We ran r2SCAN ΔSCF on HSE06 geometries on a Si atom (bonded to 1 H at 1.71 Å and 3 C at 1.83 to 1.85 Å; bonded to the added H; 0.9 Å into the 4H-SiC from the interface at the Si face (0001) of 4H-SiC) at an O vacancy with added H (charge +1; 0.8 Å into the amorphous SiO2 from the interface at the Si face (0001) of 4H-SiC) in a stack of nitrided SiO2 on the polar faces of 4H-SiC (remark: atoms' shifts narrowly missed their lab check; one small model of the interface; a lower structure may be missing; the frozen core made Si's shifts 12% too large in test molecules) and found that its Si 2p BE shift vs. the same atom without the defect is 0.78 eV.